First-principles data

formula, space group, system, method, remark, highest optical phonon frequency at Γ [cm-1]
Sc2ZnGeN4, I-4, "ε_biax = +2.4% in the (110) plane, all other strains zero", GGA-PBEsol, without LO-TO splitting, 645
ScLaAgCu, F-43m, -, GGA-PBEsol, without LO-TO splitting, 154
AgCuBi2Se4, I-4, P = 4 GPa, GGA-PBEsol, without LO-TO splitting, 227
Cs2K2OI2, I4/mmm, -, SevenNet-l3i5 (machine-learned potential), without LO-TO splitting, 234